Computed values

harmonic transition-state theory on RPBE//rev-vdW-DF2 run on N₂H₄* → NH₂NH* + H* on Rh(111) already carrying 7.9 × 10¹⁴ NH/cm², surface cell area 1.01 nm² (remark: the layer rearranges into a higher form than its reference, and a lower one may exist; the reactant is unbound in this method, so this means little) finished: log10 of the forward rate constant in s⁻¹ (200 °C) = 0.8, log10 of the forward rate constant in s⁻¹ (300 °C) = 3.0, log10 of the forward rate constant in s⁻¹ (400 °C) = 4.5
harmonic transition-state theory on optB88-vdW//rev-vdW-DF2 run on splitting of CHCHCHCHCHC* into CHCHCHCHC* and CH* on Al-terminated γ-TiAl(110) (remark: the same calculation in rev-vdW-DF2 missed its lab check on barriers) finished: log10 of the forward rate constant in s⁻¹ (200 °C) = 6.8, log10 of the forward rate constant in s⁻¹ (300 °C) = 7.9, log10 of the forward rate constant in s⁻¹ (400 °C) = 8.7, log10 of the backward rate constant in s⁻¹ (300 °C, per site at unit coverages) = -0.5
harmonic transition-state theory on RPBE//rev-vdW-DF2 run on the reaction CH3C(CH2)CH3* → CH3C(CH2)CH2* + H* on Ru/Si-terminated CsCl-type RuSi(110) (remark: the reactant is unbound in this method, so this means little) finished: log10 of the forward rate constant in s⁻¹ (200 °C) = 3.0, log10 of the forward rate constant in s⁻¹ (300 °C) = 4.6, log10 of the forward rate constant in s⁻¹ (400 °C) = 5.8
harmonic transition-state theory on optB88-vdW//rev-vdW-DF2 run on reaction ScCp2Cl* + H* → ScCp2* + HCl* on Al/Sc-terminated Al3Sc(111) (remark: the same calculation in rev-vdW-DF2 missed its lab check on barriers; probably too high; no saddle, and the path may rise further) finished: log10 of the forward rate constant in s⁻¹ (200 °C, per site at unit coverages) = -8.3, log10 of the forward rate constant in s⁻¹ (300 °C, per site at unit coverages) = -4.3, log10 of the forward rate constant in s⁻¹ (400 °C, per site at unit coverages) = -1.5, log10 of the backward rate constant in s⁻¹ (300 °C, per site at unit coverages) = 11.4
harmonic transition-state theory on optB88-vdW//rev-vdW-DF2 run on surface reaction SiH(CH₃)₂_ads → SiHCH₃_ads + CH₃_ads over Ir(111) (remark: the same calculation in rev-vdW-DF2 missed its lab check on barriers; the path may rise further; only an estimate, as no saddle converged; a reactant or product has no intact minimum; further bonds break past the saddle) finished: log10 of the forward rate constant in s⁻¹ (200 °C) = 10.8, log10 of the forward rate constant in s⁻¹ (300 °C) = 11.0, log10 of the forward rate constant in s⁻¹ (400 °C) = 11.1
harmonic transition-state theory on r²SCAN+rVV10//rev-vdW-DF2 run on the reaction SiH* → H* + Si* on Si-terminated Mo5Si3(110) (remark: the same calculation in rev-vdW-DF2 missed its lab check on barriers) finished: log10 of the forward rate constant in s⁻¹ (200 °C) = 9.2, log10 of the forward rate constant in s⁻¹ (300 °C) = 9.9, log10 of the forward rate constant in s⁻¹ (400 °C) = 10.4, log10 of the backward rate constant in s⁻¹ (300 °C, per site at unit coverages) = 9.9
harmonic transition-state theory on r²SCAN+rVV10//rev-vdW-DF2 run on dissociation step CCHCHCCHC(ad) → CHCCHCHC(ad) + C(ad) on C49-TiSi₂(021) with silicon termination (unit cell with a < c < b) (remark: the same calculation in rev-vdW-DF2 missed its lab check on barriers) finished: log10 of the forward rate constant in s⁻¹ (200 °C) = -3.8, log10 of the forward rate constant in s⁻¹ (300 °C) = -0.8, log10 of the forward rate constant in s⁻¹ (400 °C) = 1.3, log10 of the backward rate constant in s⁻¹ (300 °C, per site at unit coverages) = -2.7
harmonic transition-state theory on RPBE//rev-vdW-DF2 run on reaction C2* → 2 C* on Si-terminated IrSi(011) (axes b < a < c) (remark: a lower path, on which other bonds change too, may exist) finished: log10 of the forward rate constant in s⁻¹ (200 °C) = -11.8, log10 of the forward rate constant in s⁻¹ (300 °C) = -7.5, log10 of the forward rate constant in s⁻¹ (400 °C) = -4.4, log10 of the backward rate constant in s⁻¹ (300 °C, per site at unit coverages) = 4.4
harmonic transition-state theory on rev-vdW-DF2 run on reaction tmm* + O* → CH2C(CH)CH2* + OH* on Mo(111), tmm: trimethylenemethane (remark: this method missed its lab check on barriers) finished: log10 of the forward rate constant in s⁻¹ (200 °C, per site at unit coverages) = 1.7, log10 of the forward rate constant in s⁻¹ (300 °C, per site at unit coverages) = 3.6, log10 of the forward rate constant in s⁻¹ (400 °C, per site at unit coverages) = 4.9, log10 of the backward rate constant in s⁻¹ (300 °C, per site at unit coverages) = 8.9
harmonic transition-state theory on optB88-vdW//rev-vdW-DF2 run on the reaction CH3C(CH2)CH3* → CH3C(CH)CH3* + H* on Al-terminated Al3Ti(110) (remark: the same calculation in rev-vdW-DF2 missed its lab check on barriers; the surface itself rearranges) finished: log10 of the forward rate constant in s⁻¹ (200 °C) = 1.1, log10 of the forward rate constant in s⁻¹ (300 °C) = 2.8, log10 of the forward rate constant in s⁻¹ (400 °C) = 4.1, log10 of the backward rate constant in s⁻¹ (300 °C, per site at unit coverages) = 4.2, log10 of the reaction probability per collision from the gas (300 °C) = -8.3
harmonic transition-state theory on r²SCAN+rVV10//rev-vdW-DF2 run on the reaction CH2CHCHC* → CHCHCHC* + H* on Si-terminated Mo3Si(110) (remark: the same calculation in rev-vdW-DF2 missed its lab check on barriers) finished: log10 of the forward rate constant in s⁻¹ (200 °C) = 5.1, log10 of the forward rate constant in s⁻¹ (300 °C) = 6.4, log10 of the forward rate constant in s⁻¹ (400 °C) = 7.4, log10 of the backward rate constant in s⁻¹ (300 °C, per site at unit coverages) = 7.7
harmonic transition-state theory on optB88-vdW//rev-vdW-DF2 run on CH₃CCCCH₂(ads) → CH₃CC(ads) + CH₂C(ads) on mixed-terminated (Al/Rh) RhAl(110) (remark: the same calculation in rev-vdW-DF2 missed its lab check on barriers) finished: log10 of the forward rate constant in s⁻¹ (200 °C) = 0.0, log10 of the forward rate constant in s⁻¹ (300 °C) = 2.4, log10 of the forward rate constant in s⁻¹ (400 °C) = 4.1, log10 of the backward rate constant in s⁻¹ (300 °C, per site at unit coverages) = 4.5
harmonic transition-state theory on optB88-vdW//rev-vdW-DF2 run on Co(CO)₂(NO)(ads) → Co(CO)₂(ads) + NO(ads) on mixed-terminated (Al/Co) CoAl(110) (remark: the same calculation in rev-vdW-DF2 missed its lab check on barriers) finished: log10 of the forward rate constant in s⁻¹ (200 °C) = 3.1, log10 of the forward rate constant in s⁻¹ (300 °C) = 4.7, log10 of the forward rate constant in s⁻¹ (400 °C) = 5.8, log10 of the backward rate constant in s⁻¹ (300 °C, per site at unit coverages) = 4.8
harmonic transition-state theory on RPBE//rev-vdW-DF2 run on loss of one Cl atom from adsorbed AlCl₂ to the surface, forming AlCl* and Cl*, on Al-terminated CuAl₂(001) (θ phase) finished: log10 of the forward rate constant in s⁻¹ (200 °C) = 9.3, log10 of the forward rate constant in s⁻¹ (300 °C) = 9.9, log10 of the forward rate constant in s⁻¹ (400 °C) = 10.4, log10 of the backward rate constant in s⁻¹ (300 °C, per site at unit coverages) = 11.9
harmonic transition-state theory on RPBE//rev-vdW-DF2 run on Ti(C₆H₆)(NH₂)(ads) → Ti(NH₂)(ads) + C₆H₆(ads) on mixed-terminated (N/Ti) TiN(100) finished: log10 of the forward rate constant in s⁻¹ (200 °C) = -5.1, log10 of the forward rate constant in s⁻¹ (300 °C) = -1.8, log10 of the forward rate constant in s⁻¹ (400 °C) = 0.6, log10 of the backward rate constant in s⁻¹ (300 °C, per site at unit coverages) = 11.2
harmonic transition-state theory on rev-vdW-DF2 run on elementary step cyclo[CCCHCHCH]_ads → CHCHCCCH_ads at the Co/Si-terminated CoSi(100) surface (remark: this method missed its lab check on barriers; the saddle has no imaginary mode on a rigid slab) finished: log10 of the forward rate constant in s⁻¹ (200 °C) = 0.6, log10 of the forward rate constant in s⁻¹ (300 °C) = 2.8, log10 of the forward rate constant in s⁻¹ (400 °C) = 4.4, log10 of the backward rate constant in s⁻¹ (300 °C) = 3.0